First-principles data

Task: estimate the transition-state theory on ωB97M-V//r²SCAN+rVV10 result for the reaction O-H* + Ru(EtCp)2 → O-Ru(EtCp)* + EtCpH (Ru(EtCp)2 = bis(ethylcyclopentadienyl)ruthenium) at a full inhibitor layer of 1,3-diisopropylimidazol-2-ylidene (bound by IiPr + H* → C9H17N2*; 0.7 per nm²) on methylated a-SiO2 slab modeling SiOCH, bearing 2.8 Si-CH3 groups and 1.4 OH groups per nm² (supercell area 1.45 nm², p_gas = 10 Pa) (remark: not checked against measurements; one patch of a glass that a learned potential made; the slab may have a lower form; with estimated vibrations).
Answer: log10 of the site-normalised net rate (s⁻¹) at 150 °C, parallel reactions not considered -28.1, log10 of the site-normalised net rate (s⁻¹) at 250 °C, parallel reactions not considered -22.6 and log10 of the site-normalised net rate (s⁻¹) at 350 °C, parallel reactions not considered -19.1